Formula	System	Method	Remark	Energy relative to 0.75 rock-salt MgO + 0.25 rock-salt CaO [meV per formula unit]
rocksalt MgO with 4 Mg replaced by Ca in a supercell of 16 formula units	one SQS supercell, lattice and ions fully relaxed	HSE06 on r2SCAN+rVV10 geometries	not checked against measurements	178.1